| Compound | Symmetry | Theory | Result |
|---|---|---|---|
| SnS2 | I-42d | a photodiode's simulation (drift-diffusion, with HSE06's gap and AMSET on r2SCAN's bands) | photodiode 3 dB bandwidth 5.96 GHz; bandwidth-efficiency product (BEP) 5.96 GHz; photodiode saturation current density 431.6 A/cm²; QE (λ = 213 nm) 100 % |
| scandium zirconium nitride ScZrN₂ | P4/mmm, tetragonal | PBEsol | phonon-limited electrical resistivity at 300 K in the lowest-resistivity direction 9.25 micro-ohm cm; maximum-to-minimum directional resistivity ratio 1.06; phonon-limited electrical resistivity at 77 K from the Ziman formula 0.46 micro-ohm cm; phonon-limited temperature coefficient of resistivity α (300 K) 0.491 % per K; τ_Drude(300 K) 11.4 fs; Drude plasma frequency ω_p from PBEsol 6.68 eV |